## BrI₃Ra (P1, no. 1)
hybrid DFT (HSE06) results
remark: doubtful: it includes the strain energy of another functional's geometry
energy of mixing from RaI4 and RaBr4 in the P-1 structure: -26.86 meV/atom

## Br₂I₂Ra (P1, no. 1)
hybrid DFT (HSE06) results
remark: doubtful: it includes the strain energy of another functional's geometry
energy of mixing from RaI4 and RaBr4 in the P-1 structure: -13.79 meV/atom

## Ra2IBr7 (P1)
SCAN+rVV10 results
remark: doubtful: it includes the strain energy of another functional's geometry
energy of mixing from RaI4 and RaBr4 in the P-1 structure: -37.15 meV/atom